crystal & system & theory & remark & result \\
\hline
Co(0001) with Bi in a quarter of its top layer & - & r2SCAN+rVV10 & the added element's arrangement is assumed & work function 4.1 eV \\
SiH3(NMe2) adsorbed on Si(111), with one Cl on each top Si atom & associative (non-dissociative) adsorption at 0.87 nm⁻² & r2SCAN+rVV10 & - & net Bader charge on the adsorbate 0.03 e; vacuum level shift on adsorption -0.10 eV \\
gas-phase reaction SeMeCl → SeMe + Cl & - & a collision-limit estimate on r2SCAN-D4//PBE0-D3(BJ) & not checked against measurements & log10 of an upper bound on the high-pressure rate constant in s⁻¹ (200 °C) -12.7; log10 of an upper bound on the high-pressure rate constant in s⁻¹ (300 °C) -7.7; log10 of an upper bound on the high-pressure rate constant in s⁻¹ (400 °C) -4.2 \\
N dangling bond (backed by three Ga) near the interface of SiO$_2$ on the polar faces of GaN & 1.0 Å inside GaN from interface 2, SiO$_2$/GaN on the (000-1) N face & HSE06 hybrid DFT & one site in one model & net spin moment (charge state -1) 0.00 μB; length of the N atom's shortest bond, to Ga (charge state -1) 1.836 Å; intrinsic atomic orbital (IAO) charge of the N atom (charge state -1) -0.92 e \\